Crystal, Symmetry, Functional, Remark, Bulk modulus [GPa], lab value
tetragonal Co2Ni3Ag, P4/mmm, PBEsol, -, 200, -
Nb4GeSiN2, P-6m2, PBEsol, -, 219, -
tetragonal Ta2NbNi, P4/mmm, HSE06, -, 205, -
monoclinic YAlO3, P21/m, MACE-MPA-0 (machine-learned potential), -, 133, "YAlO3 (GdFeO3-type perovskite, Pnma): bulk modulus = 192 GPa (isothermal, from high-pressure compression)"
tetragonal YTi2Ru3, P4/mmm, PET-OMat-S (machine-learned potential), -, 163, -
SiBiTe3, R-3, HSE06+D3(BJ), -, 32, -
ZrTi2Si2, P4/mbm, PET-OMAD-S (machine-learned potential), -, 132, -
orthorhombic NbMoN2, Pnnm, PBEsol, -, 356, -
tetragonal TiPdAl5, P4/mmm, PBEsol, -, 115, -
orthorhombic TaPd2, Cmcm, r2SCAN, doubtful, 225, -
LaAu2InO4, P-3m1, PBEsol, -, 112, -
hexagonal CsNbS2, P-6m2, PET-MAD-S 1.6 (machine-learned potential), -, 76, -
Hf2ZrTe3H6, Cm, r2SCAN, -, 93, -
orthorhombic Ti2CuB2, Cmmm, PBEsol, -, 200, -
tetragonal NaPbSb, P4/nmm, PET-OMat-S (machine-learned potential), -, 21, -
TiAuIn, F-43m, PBEsol, -, 119, -